Ir2CoO6 [C2/c]; PBE+U; formation energy: -1.0 eV/atom
Nd12Mn6Ga [Im-3]; PBE; formation energy: 0.1 eV/atom
Zr3Te4 [R-3m]; LDA (remark: doubtful: it includes the strain energy of another functional's geometry); formation energy: -0.6 eV/atom
Ge2Ga2Te5 [P-3m1]; rSCAN (remark: doubtful: it includes the strain energy of another functional's geometry); formation energy: -0.1 eV/atom
Ba3HfTi2O9 [Pmm2]; PBE; formation energy: -3.2 eV/atom
W2NiP3 [C2/m]; PBE; formation energy: -0.4 eV/atom
CdBr2, sheet; PBE; formation energy: -1.0 eV/atom
HfTiNbN3 [Imm2]; PET-OMat-S (machine-learned potential); formation energy: -1.5 eV/atom
MgSb2 [P21/m]; PBEsol; formation energy: -0.1 eV/atom
NaLiS2 [P3m1]; SevenNet-l3i5 (machine-learned potential); formation energy: -0.8 eV/atom
LiCNS [P63mc]; LDA; formation energy: -0.4 eV/atom
K2PbPBr [Cmmm]; SCAN; formation energy: -0.7 eV/atom
perovskite-type Mn4C; PET-OMat-S (machine-learned potential); formation energy: -0.1 eV/atom
strontium titanate [P4mm]; PBE (remark: doubtful: it includes the strain energy of another functional's geometry); formation energy: -3.1 eV/atom [experimental value: SrTiO3 (Pm-3m): formation enthalpy = -400.9 kcal/mol (298 K)]
InGaAsSb [P3m1]; PBE+D3; formation energy: -0.2 eV/atom
SiO2 [P6422]; PBE; formation energy: -2.8 eV/atom [experimental value: SiO2 (alpha quartz, P3121): formation enthalpy = -910.7 kJ/mol, or -3.146 eV/atom (single crystal, 298.15 K)]